Simulation summary

formula  system  theory  remark  apparent activation barrier, referenced to the gas-phase reactant [eV]
NH3* dissociation to NH2* and H* on the Ru(10-15) surface at a Cp precoverage of 1.8 nm⁻²  surface cell area 1.69 nm²  RPBE//rev-vdW-DF2  any barrier to entering the layer is left out  0.60